DFT results

DFT-PBEsol run on AlSc4N5 (I4/m) finished: cell parameter a = 6.948 Å, cell length c = 4.429 Å, density ρ = 4.301 g/cc, mean nearest-neighbour distance = 2.155 Å, average bond length from Al to its 6 closest atoms = 2.157 Å
DFT (LDA) run on Al5Ga (C2/m), neutral Al_Ga, 36-atom host supercell, Ga-rich regime (remark: doubtful: it includes the strain energy of another functional's geometry) finished: formation enthalpy = -0.08 eV
DFT-r2SCAN run on Si2C3 (I-4m2), B substituting for C (site 4 of 4), 16.7% B (remark: doubtful) finished: total magnetization of the cell = 0.125 Bohr magnetons, maximum local spin moment = 0.051 Bohr magnetons
PET-MAD-S 1.6+D3(BJ) (machine-learned potential) run on HfSSe (P3m1), atomically thin sheet, 1 monolayer finished: cleavage energy = 0.34 J/m2
revTPSS run on Si3P4 (I-43d), neutral P_Si, supercell size: 28 atoms finished: near-Fermi-level density of states (DOS, window half-width ≈ 0.4 eV) = 0.215 states/eV per atom
DFT (LDA) run on Hf2Si(101) (I4/mcm), slab thickness = 14.0 Å finished: near-Fermi-level density of states (DOS, window half-width ≈ 0.2 eV) = 0.587 states/eV per atom
MS2 run on BiSnSbTe4 (R3m) (remark: doubtful: the gap is so narrow that the bands may be inverted) finished: m_e* = 0.12 m_0
DFT (LDA) run on Cd4STeSe2 (Pm) finished: m_e* = 0.05 m_0
PET-OMat-S (machine-learned potential) run on Zn2NiCuS8 (P-1) finished: heat of formation = -0.27 eV atom⁻¹
DFT-PBE run on TiHfN (Cmmm), neutral V_N (next to 2 Hf and 4 Ti), supercell size: 24 atoms finished: average outward relaxation of the first-neighbor shell around the defect = 0.045 Å, largest atomic shift in the host crystal = 0.096 Å
DFT-r2SCAN run on Ru5Pt (Pmmn) finished: cell parameter a = 2.724 Å, lattice parameter b = 12.93 Å, cell length c = 4.712 Å, density ρ = 14.02 g/cc, mean nearest-neighbour distance = 2.630 Å, minimum interatomic distance = 2.590 Å
DFT-PBE run on β-MgAgSb(100), slab thickness = 8.9 Å finished: E_surf = 0.42 J/m2
WC run on CdSc3(0001) (P6_3/mmc), slab thickness = 10.4 Å (remark: doubtful: it includes the strain energy of another functional's geometry) finished: E_surf = 1.31 J/m2
DFT-HSE06 run on Bi3SbSe3Te3 (Pm), sheet, 1 layer finished: ionization energy = 5.55 eV
HSE06@PBE run on In2SeS (P63mc) finished: theoretical E_g = 1.31 eV
PBE+D3(BJ) run on Zr3S4Se2 (C2/m) finished: atomic volume = 22.7 Å^3/atom
DFT-PBEsol run on AlYN2 (P3m1), C_N (site 6 of 6), 16.7% C substitution finished: total magnetization of the cell = 0.934 Bohr magnetons, maximum local spin moment = 0.300 Bohr magnetons
DFT-HSE06 run on MgZnSe2 (P63mc), (10-10) surface, 3.6 Å film finished: electron affinity χ = 3.10 eV
PET-OMat-S (machine-learned potential) run on PdCoGe2 (Pmn2_1) finished: wavenumber of the lowest-lying optical phonon at the Brillouin zone centre (negative if imaginary) = 86.60 cm-1
DFT-HSE06 run on NbLaBa2O6 (C2/m), Sr_La, 1/4 substitution finished: theoretical widest band gap in the vicinity of the Fermi level = 4.320 eV, theoretical E_LUMO − E_HOMO = 0.000 eV, total magnetization of the cell = 1 Bohr magnetons, maximum local spin moment = 0.088 Bohr magnetons
DFT (LDA) run on BiSbSe2Te, I_Se (next to 1 Bi and 2 Sb) in a sheet, 1/8 substitution finished: cell parameter a = 4.224 Å, lattice parameter b = 7.233 Å, thickness d from the bottommost to the topmost atom = 7.364 Å, average of the 3 shortest interatomic distances from the doping site = 3.168 Å, relative variation of the area per atom = 4.549 %
DFT-PBE run on NbZr(001) (P2_1/m), slab thickness = 17.0 Å finished: near-Fermi-level density of states (DOS, window half-width ≈ 0.2 eV) = 1.329 states/eV per atom
DFT-PBE run on HfTiZr2O8 (I-42m), neutral Hf interstitial, 24-atom cell, from the pure elements finished: formation enthalpy = 2.93 eV
rev-vdW-DF2 run on tetragonal GeS2(110) (I-42d), slab thickness = 5.9 Å finished: electron affinity χ = 4.43 eV